Q: What does transition-state theory on RPBE//r2SCAN+rVV10 give for the reaction O-H* + ZrCl4 → O-ZrCl3* + HCl (first ligand exchange) on α-Al₂O₃(0001), hydroxylated, 15.3 bridging OH groups/nm² (A = 1.37 nm² per surface cell) (remark: r2SCAN+rVV10 missed its lab check on barriers)?
A: The log10 of the rate coefficient in s⁻¹ for crossing the barrier out of the adsorbed state at 100 °C is 0.6, the log10 of the rate coefficient in s⁻¹ for crossing the barrier out of the adsorbed state at 200 °C is 3.2, the log10 of the rate coefficient in s⁻¹ for crossing the barrier out of the adsorbed state at 300 °C is 5.0 and the log10 of the rate coefficient in s⁻¹ for crossing the barrier out of the adsorbed state at 400 °C is 6.2.